bare Si(100)-p(2×2) with asymmetric dimers, reaction SiH(NMe2)3 → SiH(NMe2)2* + NMe2* (dissociative adsorption), A_cell = 1.18 nm² | HSE06-D3(BJ)//r2SCAN+rVV10 (remark: r2SCAN+rVV10 missed its lab check on barriers) | barrier height ΔE‡ referenced to the adsorbed reactant state 0.63 eV | relative energy of the TS (separated reactants = 0) -1.70 eV
Ge(110):H (1 H per top Ge), etch step (*Ge)(*GeH)2GeF + F2(g) → (*Ge)(*GeH)GeF2 + *GeHF (F2 breaking the Ge-Ge chain bond), A_cell = 1.36 nm² | r2SCAN+rVV10 (remark: this method missed its lab check on barriers; a lower path may exist; for an etchant aimed at that atom, though a free one may go elsewhere; no saddle was found) | activation barrier with respect to the path's initial configuration 0.00 eV
SiO₂(101) surface in the α-cristobalite phase with a silanol number of 4.9 OH/nm² (single silanols), etch step (*O)3Si(CH3) + CF3(g) → (*O)3Si(CH2•) + CHF3(g) (CF3• taking H), A_cell = 1.63 nm² | rev-vdW-DF2//r2SCAN+rVV10 (remark: r2SCAN+rVV10 missed its lab check on barriers; a barrierless path may exist; semilocal DFT tends to lower or remove radicals' barriers) | ΔE‡ relative to the adsorbed reactants 0.43 eV | relative TS energy (separated reactants = 0) 0.21 eV | activation energy of the reverse reaction starting from the adsorbed products 0.52 eV | overall activation energy (maximum energy rise from any state to any later state, desorption included) 0.43 eV
β-Si₃N₄(0001) at surface densities of 6.0 Cl nm⁻² and 6.0 NH nm⁻², etch step (*N)2(*NH)SiCl + HCl(g) + H2O(g) → (*N)2SiCl2···*NH2 + H2O(g) (HCl adding across the Si-N back bond (to *NH), with H2O as the proton's relay), A_cell = 1.50 nm² | rev-vdW-DF2//r2SCAN+rVV10 (remark: r2SCAN+rVV10 missed its lab check on barriers; a higher saddle may lie on the way; a lower path may exist) | ΔE‡ relative to the adsorbed reactants 1.97 eV | relative TS energy (separated reactants = 0) 1.41 eV | activation barrier in the backward direction from an intermediate 0.45 eV | overall activation energy (maximum energy rise from any state to any later state, desorption included) 2.21 eV